| Compound | Symmetry | Case | Functional | Remark | Binding energy E_b between the vacancy and the Ar interstitial (zero-point vibrations omitted, positive if binding is favourable) [eV] | E_b(Ar–vacancy) for interstitial Ar (positive = bound, incl. r²SCAN ZPE) [eV] |
|---|---|---|---|---|---|---|
| TiAl | P4/mmm | Ar trapped at a vacancy of Al, Ar next to 4 Ti and 4 Al | r²SCAN+rVV10 on rescaled r²SCAN geometries | not checked against measurements; run without spin, though r2SCAN would give the crystal moments | 4.69 | 4.71 |
| tungsten nitride (WN) | Pm-3m | one Ar atom captured by the N monovacancy, Ar with 4 W and 8 N neighbors | RPBE on rescaled r²SCAN geometries | not checked against measurements; the lowest interstitial has a host atom off its site, which may take a high barrier to reach; in the undisturbed crystal it would dissolve less, bind to vacancies much more strongly and perhaps move faster; the small cell strains the interstitial, raising its energy | 3.56 | 3.56 |
| iridium silicide (IrSi) | Pnma | one Ar atom captured by the Ir monovacancy, Ar with 1 Ir and 5 Si neighbors, host Si shifted to off-lattice positions | RPBE on rescaled r²SCAN geometries | not checked against measurements; the small cell strains the interstitial, raising its energy | 2.03 | 2.02 |
| Pd | Fm-3m | Ar trapped at a vacancy, Ar next to 12 Pd | PBEsol on rescaled r²SCAN geometries | not checked against measurements; run without spin, though r2SCAN would give the crystal moments; the small cell strains the interstitial, raising its energy | 5.67 | 5.68 |